PBE+U predicts that cubic F3NaNi (Pm-3m) (remark: doubtful) has a Voigt–Reuss–Hill shear modulus of 45.20 GPa, an isotropic Young's modulus in the Voigt–Reuss–Hill (VRH) scheme of 114.9 GPa, a second-order elastic constant C11 of 215.1 GPa, a second-order elastic constant C12 of 18.07 GPa, a second-order elastic constant C44 of 25.20 GPa and a Hill-averaged Poisson ratio of 0.271.
MACE-MPA-0 (machine-learned potential) predicts that TiMoN2 (R-3m) has a second-order elastic constant C44 of 142.0 GPa, a Hill-averaged Poisson ratio of 0.320, a polycrystalline longitudinal sound velocity of 7.730 km/s, a speed of sound (shear waves, polycrystal) of 3.980 km/s and a Debye temperature from elastic constants of 617.8 K.
PBEsol gives rhombohedral S3Se2Zn5 (R3m) (at 3 GPa) (remark: without LO-TO splitting) a top zone-centre optical mode of 349 cm^-1.
PBE+D3 gives rhombohedral BiF4Li (R-3m) a calculated direct band gap of 4.014 eV.
PBE predicts that PrLaCo4P4 (P4/mmm) has an E_f of -1.0 eV/atom.
PBE predicts that rhombohedral AlGaIn2O6 (R3) (+2.25% uniaxial strain along [0001], other dimensions held) has an avg. NN distance rNN of 1.997 Å, a shortest In nearest-neighbour distance of 2.138 Å and a maximum first-shell In–neighbour separation r_max of 2.346 Å.
LDA gives tetragonal BaO2Pd (P4/mmm) (remark: doubtful) a D(E) averaged from about 0.4 eV below to about 0.4 eV above EF of 0.471 states/eV per atom.
PBEsol+SOC gives a 2D sheet of ReS4Sn a D(E) averaged from about 0.2 eV below to about 0.2 eV above EF of 0.648 states/eV per atom.
PBE predicts that orthorhombic GeSSe (Imma) has a D(E) averaged from about 0.4 eV below to about 0.4 eV above EF of 0.245 states/eV per atom.
PBE predicts that Ag3Cd (Pnnm) has a D(E) averaged from about 0.2 eV below to about 0.2 eV above EF of 0.285 states/eV per atom.
r²SCAN+rVV10 predicts that TiSnS4 (P2/m) has a D(E) averaged from about 0.2 eV below to about 0.2 eV above EF of 0.091 states/eV per atom.
LDA predicts that cubic CuGa5Se8 (F-43m) has a D(E) averaged from about 0.4 eV below to about 0.4 eV above EF of 0.223 states/eV per atom.
PBE predicts that delafossite CuO2Rh (R-3m) (+3.6% biaxial strain in the (0001) plane, other dimensions held) has a calculated direct band gap of 0.988 eV.
HSE03 gives monoclinic CuFI2V (C2/m) a magnetic moment of 0.0 Bohr magnetons per atom.
r2SCAN predicts that Mn2SO4F2 (C2/c) has a highest spin magnetic moment among all atomic sites of 4.630 μ_B.
PBEsol gives orthorhombic Si9Sn5 (Imm2) (on the lattice of Ge5Si9) an avg. NN distance rNN of 2.354 Å and an average nearest-neighbor distance at the 4-coordinate Sn site of 2.543 Å.
HSE06 gives rhombohedral Hf2O8TiZr (R3m) (at 8 GPa) a calculated direct band gap of 3.751 eV.
PBEsol predicts that monoclinic GaInN2 (Cm) (-1.5% biaxial strain in the (010) plane) has an effective mass of electrons of 0.08 m0.
PBEsol gives cubic Cs2HgS (Fm-3m) a lowest q = 0 optical phonon frequency ν_opt (minus sign if imaginary) of 46.46 cm^-1, a mean electronic dielectric constant ε∞ of 6.590, an orientationally averaged refractive index in the long-wavelength limit of 2.567 and an optical anisotropy Δn (ne − no) of 0.000.
CHGNet 0.3.0 (machine-learned potential) gives BaPd2Sb2 (P4/mmm) (+2% biaxial strain in the (001) plane, other dimensions held) a lowest q = 0 optical phonon frequency ν_opt (minus sign if imaginary) of -25.30 cm^-1.
HSE06@PBE gives orthorhombic CdLi2O4Si (C2221) a calculated band gap Eg of 4.4 eV.
HSE06 gives orthorhombic Bi2SnTe4 (Cccm) (remark: doubtful: it includes the strain energy of another functional's geometry) an energy relative to the I-4m2 ordering of -5.339 meV atom⁻¹.
PBE gives orthorhombic As3Ga3In2N2 (Imm2) (-0.5% uniaxial strain along [100]) a volume per atom of 20 Å3/atom.
HSE06@PBE predicts that rhombohedral GeO8SiSn2 (R3m) has a calculated direct band gap of 4.119 eV.